First-principles data

Ba2Sn2Bi [Immm] | r²SCAN+rVV10 | net magnetization: 0.0 μB/atom
RbNbO(P2O7) [P21/c] | r²SCAN | ε<sub>inf</sub>: 2.73 | frequency of the lowest Γ-point optical mode: 27 cm-1 | highest optical phonon frequency for q → 0 including the nonanalytic term: 1316 cm-1
AgGe3Te4 [Pm] | r²SCAN+rVV10 | MFP below which phonons contribute 50% of κ<sub>lat</sub> at 300 K (r²SCAN, BTE): 3.5 nm | proportion of heat-carrying phonon scattering due to four-phonon interactions in an r2SCAN BTE calculation at 300 K: 18.7 %
Ga2SiS [I-42d] | HSE | theoretical electronic band gap: 2.1 eV
tetragonal KAlTe<sub>2</sub>(301) surface [I4/mcm] | r²SCAN+rVV10 | surface energy per unit area: 0.4 J/m^2
chalcopyrite MgSnAs<sub>2</sub> | HSEsol | mean atomic volume: 27 Å³/atom
BeSnP2 [I-42d], temperature: 300 | Boltzmann equation in PBEsol | mean κ<sub>L</sub> at 300 K (BTE, PBEsol): 31.17 W m-1 K-1 | lowest directional κ<sub>L</sub> at 300 K from the PBEsol phonon Boltzmann transport equation: 29.29 W m-1 K-1 | ratio of highest to lowest directional lattice thermal conductivity at 300 K from the Boltzmann transport equation with PBEsol: 1.10 | average phonon linewidth-to-frequency ratio at 300 K from the Boltzmann transport equation with PBEsol: 0.30 % | κ<sub>C</sub>/(κ<sub>P</sub> + κ<sub>C</sub>) at T = 300 K (PBEsol phonon BTE): 0.00 %
Y4CBi2 [I4/mmm] | r²SCAN+rVV10 | width of the spectral range with hyperbolic behavior: 0.00 eV | chroma √(a*² + b*²): 10 | lightness index L*: 63 | a* (CIE 1976 L*a*b*): -2 | CIELAB b*: -9 | lowest plasma energy ħω_p over all polarisations: 2.70 eV
orthorhombic Y<sub>5</sub>Si<sub>4</sub> [Cmce] | r²SCAN | crystallographic density D<sub>x</sub>: 4.32 g cm⁻³ | energy relative to competing phases: 16 meV atom⁻¹ | crystal binding energy relative to isolated atoms: 5.20 eV atom⁻¹ | density of states at the Fermi energy: 0.43 per eV per atom [measured: Y5Si4 (phase not stated): density = 4.51 g/cm³ (X-ray)]
monoclinic ZrTiTe<sub>4</sub> [P2/m] | r²SCAN+rVV10 | net magnetization: 0.0 μB/atom
beta-Ga<sub>2</sub>Se<sub>3</sub>(010) surface [Cc] | r²SCAN | ionization potential (IP): 5.7 eV
tetragonal YCu<sub>2</sub>Ge<sub>2</sub> [I4/mmm] | r²SCAN, quasi-harmonic to first order | α<sub>V</sub>/3 at 300 K (r2SCAN): 13.6 ×10⁻⁶ K⁻¹ | mean linear CTE (300–1000 K, r2SCAN): 14.1 ×10⁻⁶ K⁻¹ | average Grüneisen parameter at 300 K (r2SCAN): 1.87 | α<sub>V</sub> B<sub>T</sub> (300 K, r²SCAN): 4.41 MPa/K